First-principles data

Formula, Symmetry, System, Theory, Remark, Result
tetragonal Cu2PSe4, I-42m, "I substituting for Se, 1 in 20", DFT (PBEsol), -, density of states N(E) averaged over approximately EF ± 0.4 eV 0.581 states/eV per atom
tetragonal Zr2Ni2Ag, P4/mbm, "Co substituting for Ni, 1 in 12", hybrid DFT (HSE06), doubtful: it includes the strain energy of another functional's geometry, energy of substitution 0.84 eV
monoclinic Mg2HgZnSe2S2, C2, -, DFT (PBEsol), -, polycrystalline longitudinal elastic wave velocity vl 4.211 km s⁻¹; transverse sound velocity vt of the polycrystalline aggregate 2.010 km s⁻¹; ΘD (elastic) 233.4 K
monoclinic HfMoO5, C2/c, -, WC, doubtful: it includes the strain energy of another functional's geometry, formation energy from the elements -2.60 eV atom⁻¹
wilkmanite (Ni3Se4), C2/m, "(001) facet, 10.5 Å film", DFT (r2SCAN), -, work function Φ 5.40 eV
tetragonal Nb3Ni2, I4/mmm, "(110) facet, 9.0 Å film", hybrid DFT (HSE06), -, work function Φ 4.28 eV
rock-salt NdP, -, "(001) facet, 5.8 Å film", PBEsol+D3, doubtful: it includes the strain energy of another functional's geometry, specific surface energy 1.35 J m-2
CuBiSeTe, -, "neutral Se-on-Cu antisite in a sheet, 32-atom cell", DFT (r2SCAN), "doubtful: the moment doesn't fit the electron count, so bands are partly filled on this k-mesh", computed maximum gap around the Fermi energy 0.258 eV; computed energy separation between the highest filled and lowest empty states 0.000 eV
tetragonal Hf2WGa2, P4/mbm, "(100) facet, 13.8 Å film", DFT (r2SCAN), -, density of states N(E) averaged over approximately EF ± 0.2 eV 0.776 states/eV per atom
monoclinic Hf5CrN6, P2/m, "neutral Hf vacancy (site 1 of 3), 24-atom cell, from the pure elements", PET-OMat-S (machine-learned potential), -, formation energy E_f 2.21 eV
orthorhombic Zr3SiN, Cmcm, "(100) facet, 6.9 Å film", DFT (PBEsol), -, work function Φ 3.24 eV
monoclinic Hf10VSnSb4, C2, -, rev-vdW-DF2, -, density of states N(E) averaged over approximately EF ± 0.4 eV 0.809 states/eV per atom
orthorhombic In2GaAl4P7, Imm2, "neutral In vacancy, 28-atom cell, from the pure elements", DFT (PBEsol), -, formation energy E_f 4.16 eV
Co4PdNi, Amm2, -, DFT (PBEsol), -, a 4.036 Å; unit-cell edge length b 2.540 Å; unit-cell edge length c 13.10 Å; density 9.909 g/cm3; average nearest-neighbor distance ⟨dNN⟩ 2.444 Å; closest atom–atom distance 2.397 Å
Cd2Hg3STe4, Cm, -, Stillinger-Weber (force field), -, cell volume per atom 31.8 Å³ per atom
Ir2In3, -, "(0001)-oriented film, about 11 Å thick", v2-sregTM, -, density of states N(E) averaged over approximately EF ± 0.2 eV 0.548 states/eV per atom
NbAu2Zn3, P4/mmm, "(101) surface, 8.3 Å film", DFT (r2SCAN), -, work function Φ 4.70 eV
tetragonal MgRh4Ge6, I-42m, "neutral Ge vacancy (site 2 of 2), 33-atom cell", DFT (PBEsol), -, density of states N(E) averaged over approximately EF ± 0.4 eV 0.288 states/eV per atom
monoclinic ScFe6Ga6, C2/m, -, DFT (r2SCAN), -, a 9.803 Å; unit-cell edge length b 8.562 Å; unit-cell edge length c 4.972 Å
tetragonal FePt2Au, P4/mmm, -, DFT (r2SCAN), -, formation energy from the elements -0.20 eV atom⁻¹
monoclinic Ti6C5F, C2/m, "neutral Ti vacancy (site 1 of 2), 36-atom cell", DFT (PBEsol), -, density of states N(E) averaged over approximately EF ± 0.4 eV 0.267 states/eV per atom
monoclinic GaAl3As4, Cm, "neutral native As interstitial, 32-atom cell, from the pure elements", hybrid DFT (HSE06), doubtful: it includes the strain energy of another functional's geometry, formation energy E_f 3.67 eV
tetragonal Hf2MnAu9, P4/mmm, -, N12, -, density of states N(E) averaged over approximately EF ± 0.4 eV 0.924 states/eV per atom; near-EF spin polarization -22.70 %; largest atomic spin magnetic moment 3.957 μB
rhombohedral CaGe2P2, R-3m, -, hybrid DFT (HSE06), doubtful: it includes the strain energy of another functional's geometry, formation energy from the elements -0.43 eV atom⁻¹
AgSb2Te4, R-3m, -, TM, -, density of states N(E) averaged over approximately EF ± 0.2 eV 0.443 states/eV per atom
hexagonal YAuO2, P6_3/mmc, "(10-10) facet, 12.2 Å film", DFT (r2SCAN), -, specific surface energy 0.81 J m-2
Mg2CuAs2O8, P-1, "(001) surface, 6.2 Å film", PBEsol+DMFT, -, computed VBM–CBM gap 3.90 eV
triclinic FePdNi2Pt, P1, -, PET-OMat-S (machine-learned potential), -, formation energy from the elements -0.10 eV atom⁻¹
NbPd, -, "(101)-oriented film, about 9 Å thick ({111} on the underlying cubic axes), with Ta for the outermost Nb", WC, -, computed VBM–CBM gap 0.00 eV
monoclinic ZrTeS4, C2/m, "atomically thin sheet, 5 layers", PET-MAD-S 1.6+D3(BJ) (machine-learned potential), -, cleaving energy 0.36 J m-2
tetragonal TiTaIn2, P4/mmm, "(110) facet, 4.1 Å film", PBEsol+DMFT, -, maximum PM-phase persistent d-shell moment 0.793 μB; maximum equal-time d-shell moment 1.786 μB; QP mass enhancement 1.999
monoclinic Hf2Zr2S5O, Cm, -, MS-PBEl, -, density of states N(E) averaged over approximately EF ± 0.4 eV 0.371 states/eV per atom